First-principles data

| compound | space group | case | method | remark | result |
|---|---|---|---|---|---|
| a-SiO2 slab with 4.1 surface OH per nm² | - | reaction O-H* + MoO2Cl2 → O-MoO2Cl* + HCl at a full inhibitor layer of butyl(dimethylamino)dimethylsilane (bound by SiMe2(nBu)(NMe2) + H* → SiC6H15* + C2H7N; 2.1 per nm²), less one molecule per cell,, 1.45 nm² supercell, gas pressure 10 Pa | transition-state theory on optB88-vdW//r²SCAN+rVV10 | not checked against measurements; one patch of a glass that a learned potential made; the slab has a lower form; with estimated vibrations | log10 of net reaction events per site per second at 250 °C, disregarding competing reactions -0.5; log10 of net reaction events per site per second at 400 °C, disregarding competing reactions -0.6; log10 of net reaction events per site per second at 550 °C, disregarding competing reactions -0.6 |
| a-Al2O3 slab with 7.2 surface OH per nm² | - | reaction [C2H3O2]* + Mo(C6H6)2 → [C2H3O2]Mo(C6H6)* + C6H6 at a full inhibitor layer of acetic acid (bound by AcOH + OH* → C2H3O2* + H2O; 5.4 per nm²), 1.11 nm² supercell, gas pressure 10 Pa | transition-state theory on HSE06-D3(BJ)//r²SCAN+rVV10 | not checked against measurements; a structure isn't fully relaxed; from a constrained structure, not a true saddle; one patch of a glass that a learned potential made; the reference layer relaxed to a lower form; the slab has a lower form; with estimated vibrations | log10 γ (γ = reaction probability per collision) at 250 °C -15.7 |
| monoclinic (P21/c) HfO2 with Gd on 6.25% of the cation sites and compensating vacancies on 1.56% of the O sites | - | clamped to the polar phase's (111) plane at +1% biaxial strain, in its own lowest orientation, one quasi-random Hf30Gd2O63 cell | LDA | not checked against measurements; the monoclinic phase is strongly distorted | minimum pseudocubic lattice parameter 5.052 Å; intermediate pseudo-cubic cell parameter 5.144 Å; max(apc, bpc, cpc) 5.344 Å |
| o-hafnium(IV) oxide | Pca2_1, #29 | vacancy on the O sublattice adjacent to a vacancy on the O sublattice, ground-state configuration in each charge state | DD-r²SCAN | the pair may not be bound; a doubtful electronic state; not checked against measurements | relaxation volume for q = +2, EF at the VBM -0.7 Å^3; relaxation volume for q = +2, EF at the CBM 2.9 Å^3; slope of defect formation energy vs. (001) biaxial tensile strain, charge state +2, Fermi level at VBM -11 meV/%; formation energy strain slope, uniaxial tension ∥ [100], q = +2, EF − E_VBM = 0 -13 meV/% |
| gas-phase fragmentation of the RuH2F2⁻ anion to F⁻ and neutral RuH2F | - | - | ωB97M-V//ωB97X-D3(BJ) | not checked against measurements; a species has a lower, rearranged form | fragmentation energy at 0 K 3.48 eV |
| amorphous phase of InGaZnO4 (270 K/ps quench) | - | Ga atom (neighbours O at 1.86, 1.90, 1.95 and 1.99 Å; H at 1.72 Å; nearest metal Ga at 3.00 Å; 1.72 Å from the defect) at an O vacancy holding two H (charge +2; as one H on metal and a hydroxyl; the missing O was bonded to 2 In and 2 Ga; nearest metals Ga at 1.8 Å, In at 2.0 Å, Ga at 2.4 Å, In at 2.6 Å and In at 3.7 Å) | r²SCAN | such values missed their lab check; a learned potential made the glass | ⁷¹Ga quadrupolar coupling constant C_Q 15.3 MHz; ηQ 0.57 |
| gas-phase dissociative electron attachment e⁻ + Ta(NtBu)(NEt2)2 → Ta(NEt2)2 + NtBu⁻ | - | - | ωB97M-V//ωB97X-D3(BJ) | not checked against measurements | thermochemical threshold at 0 K 5.58 eV |
| Gd,Ta co-doped antipolar orthorhombic Pbca ZrO2 with 3.12% Gd and 3.12% Ta on the cation sites | - | fully relaxed, single Zr30GdTaO64 SQS | r²SCAN+rVV10 | not checked against measurements | E − E_Pca2_1 -14.6 meV per formula unit |